Calculated properties

gaseous Al(acac)2, name: bis(acetylacetonato)aluminium by binary-encounter-Bethe (BEB) theory on Hartree-Fock orbitals with an ωB97M-V threshold (remark: not checked against measurements) -> electron-impact ionisation rate coefficient for Maxwellian electrons at kT = 2 eV 2.3e-15 m³/s, electron-impact ionisation rate coefficient for Maxwellian electrons at kT = 3 eV 9.2e-15 m³/s, electron-impact ionisation rate coefficient for Maxwellian electrons at kT = 5 eV 4.2e-14 m³/s, electron-impact ionisation rate coefficient for Maxwellian electrons at kT = 10 eV 2e-13 m³/s
gaseous SnMeCl3, name: trichloro(methyl)tin by binary-encounter-Bethe (BEB) theory on Hartree-Fock orbitals with an ωB97M-V threshold (remark: not checked against measurements) -> electron-impact ionisation rate coefficient for Maxwellian electrons at kT = 2 eV 2e-16 m³/s, electron-impact ionisation rate coefficient for Maxwellian electrons at kT = 3 eV 2.2e-15 m³/s, electron-impact ionisation rate coefficient for Maxwellian electrons at kT = 5 eV 1.7e-14 m³/s, electron-impact ionisation rate coefficient for Maxwellian electrons at kT = 10 eV 1e-13 m³/s
gaseous Al(SiH3), name: (silyl)aluminium by binary-encounter-Bethe (BEB) theory on Hartree-Fock orbitals with an ωB97M-V threshold (remark: not checked against measurements) -> electron-impact ionisation rate coefficient for Maxwellian electrons at kT = 2 eV 1.2e-15 m³/s, electron-impact ionisation rate coefficient for Maxwellian electrons at kT = 3 eV 5.9e-15 m³/s, electron-impact ionisation rate coefficient for Maxwellian electrons at kT = 5 eV 2.6e-14 m³/s, electron-impact ionisation rate coefficient for Maxwellian electrons at kT = 10 eV 9.5e-14 m³/s
gaseous ZnMe(OEt), name: ethoxo(methyl)zinc by binary-encounter-Bethe (BEB) theory on Hartree-Fock orbitals with an ωB97M-V threshold (remark: not checked against measurements) -> electron-impact ionisation rate coefficient for Maxwellian electrons at kT = 2 eV 3.6e-16 m³/s, electron-impact ionisation rate coefficient for Maxwellian electrons at kT = 3 eV 2.7e-15 m³/s, electron-impact ionisation rate coefficient for Maxwellian electrons at kT = 5 eV 1.7e-14 m³/s, electron-impact ionisation rate coefficient for Maxwellian electrons at kT = 10 eV 8.6e-14 m³/s
gaseous S(O)H2, name: dihydridooxosulfur by binary-encounter-Bethe (BEB) theory on Hartree-Fock orbitals with an ωB97M-V threshold (remark: not checked against measurements) -> electron-impact ionisation rate coefficient for Maxwellian electrons at kT = 2 eV 1.1e-16 m³/s, electron-impact ionisation rate coefficient for Maxwellian electrons at kT = 3 eV 9.2e-16 m³/s, electron-impact ionisation rate coefficient for Maxwellian electrons at kT = 5 eV 6.2e-15 m³/s, electron-impact ionisation rate coefficient for Maxwellian electrons at kT = 10 eV 3.4e-14 m³/s
gaseous ZnMe(NMe2), name: (dimethylamido)(methyl)zinc by binary-encounter-Bethe (BEB) theory on Hartree-Fock orbitals with an ωB97M-V threshold (remark: not checked against measurements) -> electron-impact ionisation rate coefficient for Maxwellian electrons at kT = 2 eV 6.4e-16 m³/s, electron-impact ionisation rate coefficient for Maxwellian electrons at kT = 3 eV 3.8e-15 m³/s, electron-impact ionisation rate coefficient for Maxwellian electrons at kT = 5 eV 2e-14 m³/s, electron-impact ionisation rate coefficient for Maxwellian electrons at kT = 10 eV 9.8e-14 m³/s
gaseous PEt2, name: diethylphosphorus by binary-encounter-Bethe (BEB) theory on Hartree-Fock orbitals with an ωB97M-V threshold (remark: not checked against measurements) -> electron-impact ionisation rate coefficient for Maxwellian electrons at kT = 2 eV 6e-16 m³/s, electron-impact ionisation rate coefficient for Maxwellian electrons at kT = 3 eV 3.9e-15 m³/s, electron-impact ionisation rate coefficient for Maxwellian electrons at kT = 5 eV 2.2e-14 m³/s, electron-impact ionisation rate coefficient for Maxwellian electrons at kT = 10 eV 1.1e-13 m³/s
gaseous BH(NHMe)2, name: bis(methylamino)borane by binary-encounter-Bethe (BEB) theory on Hartree-Fock orbitals with an ωB97M-V threshold (remark: not checked against measurements) -> electron-impact ionisation rate coefficient for Maxwellian electrons at kT = 2 eV 3.5e-16 m³/s, electron-impact ionisation rate coefficient for Maxwellian electrons at kT = 3 eV 2.5e-15 m³/s, electron-impact ionisation rate coefficient for Maxwellian electrons at kT = 5 eV 1.5e-14 m³/s, electron-impact ionisation rate coefficient for Maxwellian electrons at kT = 10 eV 8.2e-14 m³/s
gaseous RuOBr4, name: tetrabromooxoruthenium by binary-encounter-Bethe (BEB) theory on Hartree-Fock orbitals with an ωB97M-V threshold (remark: not checked against measurements; Hartree-Fock's electronic state may differ from DFT's) -> electron-impact ionisation rate coefficient for Maxwellian electrons at kT = 2 eV 4.8e-16 m³/s, electron-impact ionisation rate coefficient for Maxwellian electrons at kT = 3 eV 4.2e-15 m³/s, electron-impact ionisation rate coefficient for Maxwellian electrons at kT = 5 eV 2.8e-14 m³/s, electron-impact ionisation rate coefficient for Maxwellian electrons at kT = 10 eV 1.4e-13 m³/s
gaseous ZnEt(SMe), name: ethyl(methanethiolato)zinc by binary-encounter-Bethe (BEB) theory on Hartree-Fock orbitals with an ωB97M-V threshold (remark: not checked against measurements) -> electron-impact ionisation rate coefficient for Maxwellian electrons at kT = 2 eV 6.3e-16 m³/s, electron-impact ionisation rate coefficient for Maxwellian electrons at kT = 3 eV 4.3e-15 m³/s, electron-impact ionisation rate coefficient for Maxwellian electrons at kT = 5 eV 2.4e-14 m³/s, electron-impact ionisation rate coefficient for Maxwellian electrons at kT = 10 eV 1.1e-13 m³/s
gaseous InMe3(NCMe), name: (acetonitrile)trimethylindium by binary-encounter-Bethe (BEB) theory on Hartree-Fock orbitals with an ωB97M-V threshold (remark: not checked against measurements) -> electron-impact ionisation rate coefficient for Maxwellian electrons at kT = 2 eV 8.8e-16 m³/s, electron-impact ionisation rate coefficient for Maxwellian electrons at kT = 3 eV 5.5e-15 m³/s, electron-impact ionisation rate coefficient for Maxwellian electrons at kT = 5 eV 3e-14 m³/s, electron-impact ionisation rate coefficient for Maxwellian electrons at kT = 10 eV 1.4e-13 m³/s
gaseous SnMe3(CF3), name: trimethyl(trifluoromethyl)tin by binary-encounter-Bethe (BEB) theory on Hartree-Fock orbitals with an ωB97M-V threshold (remark: not checked against measurements) -> electron-impact ionisation rate coefficient for Maxwellian electrons at kT = 2 eV 2.7e-16 m³/s, electron-impact ionisation rate coefficient for Maxwellian electrons at kT = 3 eV 2.4e-15 m³/s, electron-impact ionisation rate coefficient for Maxwellian electrons at kT = 5 eV 1.7e-14 m³/s, electron-impact ionisation rate coefficient for Maxwellian electrons at kT = 10 eV 9.7e-14 m³/s
gaseous MoF5(NH2), name: amidopentafluoromolybdenum by binary-encounter-Bethe (BEB) theory on Hartree-Fock orbitals with an ωB97M-V threshold (remark: not checked against measurements; Hartree-Fock's electronic state may differ from DFT's) -> electron-impact ionisation rate coefficient for Maxwellian electrons at kT = 2 eV 3.6e-17 m³/s, electron-impact ionisation rate coefficient for Maxwellian electrons at kT = 3 eV 4.4e-16 m³/s, electron-impact ionisation rate coefficient for Maxwellian electrons at kT = 5 eV 4.6e-15 m³/s, electron-impact ionisation rate coefficient for Maxwellian electrons at kT = 10 eV 3.8e-14 m³/s
gaseous InMe3(PMe3), name: trimethyl(trimethylphosphine)indium by binary-encounter-Bethe (BEB) theory on Hartree-Fock orbitals with an ωB97M-V threshold (remark: not checked against measurements) -> electron-impact ionisation rate coefficient for Maxwellian electrons at kT = 2 eV 1e-15 m³/s, electron-impact ionisation rate coefficient for Maxwellian electrons at kT = 3 eV 6.7e-15 m³/s, electron-impact ionisation rate coefficient for Maxwellian electrons at kT = 5 eV 3.8e-14 m³/s, electron-impact ionisation rate coefficient for Maxwellian electrons at kT = 10 eV 1.9e-13 m³/s
gaseous NiF2, name: nickel difluoride by binary-encounter-Bethe (BEB) theory on Hartree-Fock orbitals with an ωB97M-V threshold (remark: not checked against measurements; Hartree-Fock's electronic state may differ from DFT's) -> electron-impact ionisation rate coefficient for Maxwellian electrons at kT = 2 eV 1.2e-17 m³/s, electron-impact ionisation rate coefficient for Maxwellian electrons at kT = 3 eV 2e-16 m³/s, electron-impact ionisation rate coefficient for Maxwellian electrons at kT = 5 eV 2.3e-15 m³/s, electron-impact ionisation rate coefficient for Maxwellian electrons at kT = 10 eV 1.8e-14 m³/s
gaseous Cu(OMe)2, name: dimethoxocopper by binary-encounter-Bethe (BEB) theory on Hartree-Fock orbitals with an ωB97M-V threshold (remark: not checked against measurements; its ionization threshold is unsure; Hartree-Fock's electronic state may differ from DFT's) -> electron-impact ionisation rate coefficient for Maxwellian electrons at kT = 2 eV 2.4e-16 m³/s, electron-impact ionisation rate coefficient for Maxwellian electrons at kT = 3 eV 1.9e-15 m³/s, electron-impact ionisation rate coefficient for Maxwellian electrons at kT = 5 eV 1.2e-14 m³/s, electron-impact ionisation rate coefficient for Maxwellian electrons at kT = 10 eV 6.9e-14 m³/s
gaseous YH(vinyl)2, name: hydridodivinylyttrium by binary-encounter-Bethe (BEB) theory on Hartree-Fock orbitals with an ωB97M-V threshold (remark: not checked against measurements; Hartree-Fock's electronic state may differ from DFT's) -> electron-impact ionisation rate coefficient for Maxwellian electrons at kT = 2 eV 7e-16 m³/s, electron-impact ionisation rate coefficient for Maxwellian electrons at kT = 3 eV 4.8e-15 m³/s, electron-impact ionisation rate coefficient for Maxwellian electrons at kT = 5 eV 2.7e-14 m³/s, electron-impact ionisation rate coefficient for Maxwellian electrons at kT = 10 eV 1.2e-13 m³/s
gaseous Ga(tBu), name: (tert-butyl)gallium by binary-encounter-Bethe (BEB) theory on Hartree-Fock orbitals with an ωB97M-V threshold (remark: not checked against measurements) -> electron-impact ionisation rate coefficient for Maxwellian electrons at kT = 2 eV 1e-15 m³/s, electron-impact ionisation rate coefficient for Maxwellian electrons at kT = 3 eV 5.2e-15 m³/s, electron-impact ionisation rate coefficient for Maxwellian electrons at kT = 5 eV 2.5e-14 m³/s, electron-impact ionisation rate coefficient for Maxwellian electrons at kT = 10 eV 1.1e-13 m³/s
gaseous Ge(CH2tBu)Cl3, name: trichloro(neopentyl)germane by binary-encounter-Bethe (BEB) theory on Hartree-Fock orbitals with an ωB97M-V threshold (remark: not checked against measurements) -> electron-impact ionisation rate coefficient for Maxwellian electrons at kT = 2 eV 2.8e-16 m³/s, electron-impact ionisation rate coefficient for Maxwellian electrons at kT = 3 eV 3.1e-15 m³/s, electron-impact ionisation rate coefficient for Maxwellian electrons at kT = 5 eV 2.5e-14 m³/s, electron-impact ionisation rate coefficient for Maxwellian electrons at kT = 10 eV 1.5e-13 m³/s
gaseous Mo(C4H6)(CO), name: (butadiene)(carbonyl)molybdenum by binary-encounter-Bethe (BEB) theory on Hartree-Fock orbitals with an ωB97M-V threshold (remark: not checked against measurements; Hartree-Fock's electronic state may differ from DFT's) -> electron-impact ionisation rate coefficient for Maxwellian electrons at kT = 2 eV 2e-15 m³/s, electron-impact ionisation rate coefficient for Maxwellian electrons at kT = 3 eV 9.6e-15 m³/s, electron-impact ionisation rate coefficient for Maxwellian electrons at kT = 5 eV 4.1e-14 m³/s, electron-impact ionisation rate coefficient for Maxwellian electrons at kT = 10 eV 1.6e-13 m³/s
gaseous GeCl(NH2)2, name: diamidochlorogermanium by binary-encounter-Bethe (BEB) theory on Hartree-Fock orbitals with an ωB97M-V threshold (remark: not checked against measurements) -> electron-impact ionisation rate coefficient for Maxwellian electrons at kT = 2 eV 3.4e-16 m³/s, electron-impact ionisation rate coefficient for Maxwellian electrons at kT = 3 eV 2.5e-15 m³/s, electron-impact ionisation rate coefficient for Maxwellian electrons at kT = 5 eV 1.6e-14 m³/s, electron-impact ionisation rate coefficient for Maxwellian electrons at kT = 10 eV 8e-14 m³/s
gaseous MoEtCl, name: chloro(ethyl)molybdenum by binary-encounter-Bethe (BEB) theory on Hartree-Fock orbitals with an ωB97M-V threshold (remark: not checked against measurements; Hartree-Fock's electronic state may differ from DFT's) -> electron-impact ionisation rate coefficient for Maxwellian electrons at kT = 2 eV 5.8e-16 m³/s, electron-impact ionisation rate coefficient for Maxwellian electrons at kT = 3 eV 3.9e-15 m³/s, electron-impact ionisation rate coefficient for Maxwellian electrons at kT = 5 eV 2.3e-14 m³/s, electron-impact ionisation rate coefficient for Maxwellian electrons at kT = 10 eV 1.1e-13 m³/s
gaseous SiMeI2, name: diiodo(methyl)silicon by binary-encounter-Bethe (BEB) theory on Hartree-Fock orbitals with an ωB97M-V threshold (remark: not checked against measurements) -> electron-impact ionisation rate coefficient for Maxwellian electrons at kT = 2 eV 9.4e-16 m³/s, electron-impact ionisation rate coefficient for Maxwellian electrons at kT = 3 eV 6.2e-15 m³/s, electron-impact ionisation rate coefficient for Maxwellian electrons at kT = 5 eV 3.4e-14 m³/s, electron-impact ionisation rate coefficient for Maxwellian electrons at kT = 10 eV 1.5e-13 m³/s
gaseous GaH3(PMe3), name: trihydrido(trimethylphosphine)gallium by binary-encounter-Bethe (BEB) theory on Hartree-Fock orbitals with an ωB97M-V threshold (remark: not checked against measurements) -> electron-impact ionisation rate coefficient for Maxwellian electrons at kT = 2 eV 6.4e-16 m³/s, electron-impact ionisation rate coefficient for Maxwellian electrons at kT = 3 eV 4.5e-15 m³/s, electron-impact ionisation rate coefficient for Maxwellian electrons at kT = 5 eV 2.6e-14 m³/s, electron-impact ionisation rate coefficient for Maxwellian electrons at kT = 10 eV 1.2e-13 m³/s
gaseous Ru(CO)4(N2), name: tetracarbonyl(dinitrogen)ruthenium by binary-encounter-Bethe (BEB) theory on Hartree-Fock orbitals with an ωB97M-V threshold (remark: not checked against measurements; Hartree-Fock's electronic state may differ from DFT's) -> electron-impact ionisation rate coefficient for Maxwellian electrons at kT = 2 eV 6.1e-16 m³/s, electron-impact ionisation rate coefficient for Maxwellian electrons at kT = 3 eV 3.6e-15 m³/s, electron-impact ionisation rate coefficient for Maxwellian electrons at kT = 5 eV 2e-14 m³/s, electron-impact ionisation rate coefficient for Maxwellian electrons at kT = 10 eV 1e-13 m³/s
gaseous SiF2(SMe), name: difluoro(methanethiolato)silicon by binary-encounter-Bethe (BEB) theory on Hartree-Fock orbitals with an ωB97M-V threshold (remark: not checked against measurements) -> electron-impact ionisation rate coefficient for Maxwellian electrons at kT = 2 eV 2.9e-16 m³/s, electron-impact ionisation rate coefficient for Maxwellian electrons at kT = 3 eV 2.1e-15 m³/s, electron-impact ionisation rate coefficient for Maxwellian electrons at kT = 5 eV 1.3e-14 m³/s, electron-impact ionisation rate coefficient for Maxwellian electrons at kT = 10 eV 6.7e-14 m³/s
gaseous GeEtCl, name: chloro(ethyl)germanium by binary-encounter-Bethe (BEB) theory on Hartree-Fock orbitals with an ωB97M-V threshold (remark: not checked against measurements) -> electron-impact ionisation rate coefficient for Maxwellian electrons at kT = 2 eV 4.4e-16 m³/s, electron-impact ionisation rate coefficient for Maxwellian electrons at kT = 3 eV 3.1e-15 m³/s, electron-impact ionisation rate coefficient for Maxwellian electrons at kT = 5 eV 1.9e-14 m³/s, electron-impact ionisation rate coefficient for Maxwellian electrons at kT = 10 eV 9.2e-14 m³/s
gaseous Sn(SiH3)3, name: tris(silyl)tin by binary-encounter-Bethe (BEB) theory on Hartree-Fock orbitals with an ωB97M-V threshold (remark: not checked against measurements) -> electron-impact ionisation rate coefficient for Maxwellian electrons at kT = 2 eV 1.1e-15 m³/s, electron-impact ionisation rate coefficient for Maxwellian electrons at kT = 3 eV 6.6e-15 m³/s, electron-impact ionisation rate coefficient for Maxwellian electrons at kT = 5 eV 3.5e-14 m³/s, electron-impact ionisation rate coefficient for Maxwellian electrons at kT = 10 eV 1.5e-13 m³/s
gaseous IrCl(PF3), name: chloro(trifluorophosphine)iridium by binary-encounter-Bethe (BEB) theory on Hartree-Fock orbitals with an ωB97M-V threshold (remark: not checked against measurements; its ionization threshold is unsure; Hartree-Fock's electronic state may differ from DFT's) -> electron-impact ionisation rate coefficient for Maxwellian electrons at kT = 2 eV 2.7e-16 m³/s, electron-impact ionisation rate coefficient for Maxwellian electrons at kT = 3 eV 2.3e-15 m³/s, electron-impact ionisation rate coefficient for Maxwellian electrons at kT = 5 eV 1.5e-14 m³/s, electron-impact ionisation rate coefficient for Maxwellian electrons at kT = 10 eV 8.3e-14 m³/s
gaseous ScCl, name: scandium monochloride by binary-encounter-Bethe (BEB) theory on Hartree-Fock orbitals with an ωB97M-V threshold (remark: not checked against measurements; its ionization threshold is unsure; Hartree-Fock's electronic state may differ from DFT's; a ground state's spin is unsure; spin-contaminated) -> electron-impact ionisation rate coefficient for Maxwellian electrons at kT = 2 eV 1.5e-15 m³/s, electron-impact ionisation rate coefficient for Maxwellian electrons at kT = 3 eV 6.3e-15 m³/s, electron-impact ionisation rate coefficient for Maxwellian electrons at kT = 5 eV 2.4e-14 m³/s, electron-impact ionisation rate coefficient for Maxwellian electrons at kT = 10 eV 8.3e-14 m³/s
gaseous GeCl4(NH3), name: amminetetrachlorogermanium by binary-encounter-Bethe (BEB) theory on Hartree-Fock orbitals with an ωB97M-V threshold (remark: not checked against measurements) -> electron-impact ionisation rate coefficient for Maxwellian electrons at kT = 2 eV 3e-16 m³/s, electron-impact ionisation rate coefficient for Maxwellian electrons at kT = 3 eV 3e-15 m³/s, electron-impact ionisation rate coefficient for Maxwellian electrons at kT = 5 eV 2.2e-14 m³/s, electron-impact ionisation rate coefficient for Maxwellian electrons at kT = 10 eV 1.2e-13 m³/s
gaseous Hf(NMe2)(OEt), name: (dimethylamido)(ethoxo)hafnium by binary-encounter-Bethe (BEB) theory on Hartree-Fock orbitals with an ωB97M-V threshold (remark: not checked against measurements; Hartree-Fock's electronic state may differ from DFT's) -> electron-impact ionisation rate coefficient for Maxwellian electrons at kT = 2 eV 2.5e-15 m³/s, electron-impact ionisation rate coefficient for Maxwellian electrons at kT = 3 eV 1.1e-14 m³/s, electron-impact ionisation rate coefficient for Maxwellian electrons at kT = 5 eV 4.2e-14 m³/s, electron-impact ionisation rate coefficient for Maxwellian electrons at kT = 10 eV 1.6e-13 m³/s